Computed values

ZrNb2Ge2 [P4/mbm] by r2SCAN meta-GGA → density 8.01 g/cm³, energy above competing phases 96 meV/atom, cohesive energy 5.89 eV/atom, states at Fermi level 0.26 per eV per atom
K3CrF6 [R-3, rhombohedral] by r²SCAN+U → formation energy -3.12 eV per atom; vs measured: K3CrF6 (phase not stated): formation enthalpy = -2977 kJ/mol, or -3.085 eV/atom
CsNa5O3 [P4/nmm, tetragonal] by DFT (PBE) → formation energy -1.15 eV per atom
BaB2C2 [P4/mbm, tetragonal] by r2SCAN meta-GGA → density 4.57 g/cm³, cohesive energy 6.23 eV/atom, states at Fermi level 0.043 per eV per atom
Li2SrTiO4 [I-42m, tetragonal] by HSE06 hybrid DFT → theoretical least direct gap 6.60 eV, density 3.68 g/cm³, energy above competing phases 10 meV/atom
Li2AgP [P6_3/mmc, hexagonal] by r²SCAN+rVV10 → density 3.82 g/cm³, energy above competing phases 200 meV/atom, cohesive energy 2.84 eV/atom, states at Fermi level 0.12 per eV per atom
Cs2HgGe4 [Pmmn, orthorhombic] by r²SCAN+rVV10 → formation energy -0.20 eV per atom
post-spinel trimanganese tetraoxide by r²SCAN+U → magnetic moment 0.00 μB per atom; vs measured: Mn3O4 (spinel): saturation moment per atom = 0.264 μB (4 K)